Calculated properties

At the HSE06 on r2SCAN geometries level, an O atom (bonded to 1 Ga and 2 Zn; 3.56 Å from the defect) at an O vacancy (charge +2; the missing O was bonded to 1 In and 3 Zn; nearest metals In at 2.0 Å, Zn at 2.0 Å, Zn at 2.3 Å, Zn at 3.1 Å and Zn at 3.2 Å) in InGaZnO4 in a low-density amorphous state at 4.75 g/cm³ (remark: such values missed their lab check; a learned potential made the glass) shows a quadrupole coupling C_Q of ¹⁷O of 4.82 MHz.